We ran r2SCAN+rVV10 on an O atom (bonded to H and C) of intact adsorbed HCOOH on clean (100) surface of copper (coverage = 0.99/nm2) and found that its O–H bond length is 1.00 angstrom, its O–C bond length is 1.31 angstrom and its height z (z = 0 at the top heavy atom of the adsorbate-free surface) is 3.0 angstrom.

We ran r2SCAN+rVV10 on a surface O atom (bonded to H and 2 La; 0.2 Å above the adsorbate-free surface's top heavy atom) beside reacted F2 (split into 2 × F (on La)) on hydroxylated hexagonal La2O3(0001), with 10.0 OH per nm² (coverage 0.83 per nm²) (remark: one of several forms of this termination; the surface is metastable, as it has a lower form; other products may be lower) and found that its O–H bond length is 0.96 angstrom, its d_min(O–La) is 2.43 angstrom and its d_max(O–La) is 2.46 angstrom.

When an O atom (bonded to H and O, and to Hf of the surface) of intact adsorbed H2O2 on monoclinic HfO₂(001) hydroxylated to 7.6 bridged OH groups/nm² (coverage = 0.95/nm2) is calculated with r2SCAN+rVV10, the O–H bond length is 0.97 angstrom, the r(O-O) is 1.47 angstrom, the O–Hf(surf) bond length is 2.37 angstrom and the height z (z = 0 at the top heavy atom of the adsorbate-free surface) is 0.9 angstrom.